First-principles data

Compound, Symmetry, Case, Functional, Remark, EA [eV], measured
InGaSSe, P3m1, "two-dimensional crystal, 2-layer", HISS, doubtful, 4.2, -
Ba3MgGe2 (010), Ibam, slab thickness = 15.3 Å, PBEsol, -, 1.9, -
Ag2HgGeSe2Te2 (110), Fmm2, slab thickness = 12.3 Å, r²SCAN+rVV10, "doubtful: the cells may differ in a second way, such as a distortion that only some of them made, so their differences needn't come from the stated change", 4.8, -
Cs2PbSbH, P21/m, "(010) surface, 9.3 Å film", HSE06, -, 2.4, -
Si3Ge2Sn (010), Cm, "6.0 Å slab, dangling bonds saturated with H", HSE06, -, 3.1, -
YSO (110), Cmce, slab thickness = 10.2 Å, PBEsol, -, 2.5, -
CdI2, P-3m1, "two-dimensional crystal, 4-layer", r²SCAN+D3(BJ), -, 3.9, -
CdSbP (100), C2, slab thickness = 8.8 Å, LDA, -, 4.4, -
Mg2AgAlSe4 (100), I-42m, slab thickness = 11.9 Å, HSE06, -, 4.5, -
6H-PbI2, P3m1, "sheet, 2 layers", LDA, -, 4.3, -
CsRhSe2 (11-20), P-3m1, slab thickness = 7.7 Å, rev-vdW-DF2, -, 2.9, -
Ca2SnTe3 (11-20), P-3m1, slab thickness = 8.9 Å, TASK, -, 2.2, -
C2N2H5Cl, Cmc21, "two-dimensional crystal, 1-layer slab", HISS, doubtful, 1.6, -
LiSb3O4Cl2 (110), Amm2, slab thickness = 5.6 Å, HSE06, doubtful: the cell's symmetry or starting geometry may have kept it from a lower structure, 2.7, -
InHBr (001), C2/m, slab thickness = 13.4 Å, r2SCAN, -, 2.7, -
BeHgS2 (010), Pmn21, slab thickness = 15.3 Å, r2SCAN, -, 4.1, -
Ga2O3, Pbcn, "(010) surface, 10.0 Å film", HSEsol, -, 5.2, Ga2O3 (C2/m): electron affinity = 4 eV (approximate)
Cr2TeO6, -, "slab cut parallel to the (001) plane, about 9 Å thick, with sulfur in place of the outermost oxygen", LDA, -, 5.5, -
Li2SeI6, R-3, "two-dimensional crystal, 1-layer slab", LDA, -, 4.7, -
KP (100), P212121, slab thickness = 12.0 Å, HISS, -, 2.5, -
InGaSeTe, P3m1, "two-dimensional crystal, 3-layer", HSE06+D3, doubtful, 5.1, -
In2Ga2BAs5, I-4m2, "(100) surface, 4.0 Å film", HSE06, -, 3.8, -
CsBr, -, "slab cut parallel to the (10-10) plane, film thickness ~13 Å", r2SCAN, -, 0.4, -
BeTlBr3 (001), C2/m, slab thickness = 21.7 Å, r2SCAN, -, 2.8, -